First-principles data

bare W(110) slab, C atom (in C2H5; bonded to 2 H and C, and to 3 W of the surface) of reacted EtI (split into C2H5 (on W) and I (on W)), at a coverage of 0.88/nm² by PBEsol ΔSCF on r2SCAN+rVV10 geometries (remark: its lab check passed, but had no case like this; other products may be lower) → C 1s core-level binding energy relative to E_F (calibrated against one experimental peak) 285.06 eV
Mo(110), with half a layer of O in threefold hollows (2×1), C atom (bonded to 3 H and S) of intact adsorbed MeSO3H, coverage 0.89 per nm² by RPBE ΔSCF on r2SCAN+rVV10 geometries (remark: its lab check passed, but had no case like this; at best metastable, as a reacted form is lower) → C 1s core-level binding energy relative to E_F (calibrated against one experimental peak) 285.81 eV
gaseous bis(tert-butylimido)bis(dimethylamido)molybdenum (Mo(NtBu)2(NMe2)2), C atom (bonded to N and 3 C; one of 2 alike), isolated gas-phase molecule by PBEsol ΔSCF on r2SCAN+rVV10 geometries (remark: its lab check passed, but lacked some of these elements) → C 1s XPS binding energy on the vacuum scale with single-line experimental calibration 291.11 eV, ΔBE(C 1s) vs. gas-phase CH4 (reference C bonded to 4 H) 0.27 eV
pristine am-InGaZnO4 surface, C atom (bonded to 3 H and C) of intact adsorbed EtOH, at a coverage of 0.86/nm² by HSE06 ΔSCF on r2SCAN+rVV10 geometries (remark: its lab check passed, but had no case like this; one small patch, and a learned potential made the glass) → BE(C 1s) relative to E_vac of the surface prior to adsorption (single-line experimental calibration) 290.91 eV
Ir(111), with a quarter layer of O in fcc hollows (2×2), C atom (bonded to 2 F and C, and to O of the surface) of intact adsorbed hexafluorobutadiene, coverage 0.98 per nm² by r2SCAN ΔSCF on r2SCAN+rVV10 geometries (remark: its lab check passed, but had no case like this; at best metastable, as a reacted form is lower; a bond of the surface opens) → C 1s core-level binding energy relative to E_F (calibrated against one experimental peak) 289.38 eV
α-cristobalite SiO2(101) with 4.9 single silanols per nm², C atom (in C8H18MoN2; bonded to 3 H and C; one of 6 alike) of the adsorbed product of the step O-Mo(NtBu)2(NMe2)* + H → O-Mo(NtBu)2* + HNMe2 (earlier: Mo(NtBu)2(NMe2)2 binds at O-H and loses NMe2 as HNMe2), coverage 0.61 per nm² by HSE06 ΔSCF on r2SCAN+rVV10 geometries (remark: its lab check passed, but had no case like this; the product may have lower forms) → BE(C 1s) relative to E_vac of the surface prior to adsorption (single-line experimental calibration) 290.07 eV
gaseous tris(acetylacetonato)cobalt (Co(acac)3), C atom (bonded to O and 2 C; one of 6 alike), isolated gas-phase molecule by RPBE ΔSCF on r2SCAN+rVV10 geometries → C 1s XPS binding energy on the vacuum scale with single-line experimental calibration 291.41 eV, ΔBE(C 1s) vs. gas-phase CH4 (reference C bonded to 4 H) 0.57 eV
bare Ru(0001) slab, C atom (in C5H7CuO2; bonded to 3 H and C; C-C 1.50 Å) of the adsorbed product of the step Cu(acac)2 → Cu(acac)* + acac*, at a coverage of 0.99/nm² by RPBE ΔSCF on r2SCAN+rVV10 geometries (remark: its lab check passed, but had no case like this; the product may have lower forms) → C 1s core-level binding energy relative to E_F (calibrated against one experimental peak) 284.94 eV